Calculated properties

r²SCAN gives Mn substituting for Ti in Ti2MoCu in P4/mmm (1 in 16) a substitution energy of 0.59 eV.